Computed values

We ran HSE06 on the (100) surface plane of ScPd2Cu [I4/mmm, #139] (8.0 Å thick) and found that its theoretical band gap is 0.00 eV. We ran PET-OMat-S (machine-learned potential) on a neutral Cu_Pd center in Sc4Pt2PdCu [R-3m, #166] (32-atom supercell, elemental reference states) and found that its defect formation energy is 1.15 eV. We ran PBEsol on a neutral N_i center in LaNi6Ge4 [P-6m2, #187] (33-atom supercell) and found that its density of states within about 0.4 eV of the Fermi level is 0.558 states/eV per atom. We ran r2SCAN+D3(BJ) on a Ta_Hf center in HfZr2S6 [R-3, #148] (substituted fraction x = 1/4) and found that its lattice constant a is 6.284 Å, its lattice constant c is 17.57 Å, its mean distance from the doped site to its 6 nearest neighbours is 2.465 Å and its change in volume per atom is -1.554 %. When a two-dimensional crystal of platinum disulfide is calculated with HSE12, the electron affinity is 4.16 eV. When a S_P center in RbKAuP [Ama2, #40] (substituted fraction x = 1/8) is calculated with r²SCAN, the substitution energy is -0.04 eV. We ran r2SCAN+rVV10 on Ca4ZnO5 [I4, #79] and found that its volume is 12.9 Å³ per atom. We ran GW (G0W0@r2SCAN) on SnSi7Ge8 [Amm2, #38] and found that its theoretical widest gap near the Fermi level is 0.858 eV and its theoretical gap between filled and empty levels is 0.858 eV.